Calculated properties

| Formula | System | Theory | Remark | log₁₀ D_tr of Fe (or upper bound) at 1200 K for a vacancy fraction of 2% on its sublattice (universal-potential MD) [cm²/s] |
|---|---|---|---|---|
| MgCu2-type ZrFe₂ | element: Fe, temperature: 1200, vacancies: 2 | PET-OMat, by classical dynamics | an upper limit | -8.55 |